Computed values

According to r2SCAN+rVV10, a substrate-free Hf0.5Zr0.5O2 film 16 cation layers thick, cut parallel to the (110) plane of the monoclinic P21/c crystal (Hf planes alternating with Zr planes, no capping or adsorbates) (remark: this method missed its lab check) has a percent change in the distance between cation planes 13 and 14 with respect to the bulk (counting from the side with the higher vacuum level) of -4.3 %, a percent change in the distance between cation planes 14 and 15 with respect to the bulk (counting from the side with the higher vacuum level) of 7.0 % and a percent change in the distance between cation planes 15 and 16 with respect to the bulk (counting from the side with the higher vacuum level) of -15.9 %.